Within LDA, As_Po in rock salt SrPo (1 out of 16) (remark: doubtful) is found to have a total spin moment ms of the cell of 0.247 μB and a largest atomic spin magnetic moment of 0.062 μB.